oxygen vacancy near the a-HfO2/a-InGa3Zn2O8 interface, 0.7 Å into the amorphous InGa3Zn2O8 from interface 1 | TASK (remark: one site in one model; the glass itself may hold the carrier; a nearby site is lower; a lower state of another sort isn't counted; a lower structure may be missing; the same calculation in HSE06 missed its lab check) | thermodynamic transition level ε(+2/0) relative to the valence band maximum of amorphous InGa3Zn2O8 2.46 eV
an O vacancy with added 2 H near the interface of amorphous Al2O3 on amorphous InGa3Zn2O8, 5.2 Å into the amorphous Al2O3 from interface 1 | TASK (remark: one site in one model; a metastable level in HSE06; the same calculation in HSE06 missed its lab check) | thermodynamic transition level ε(+1/0) relative to the valence band maximum of amorphous InGa3Zn2O8 0.96 eV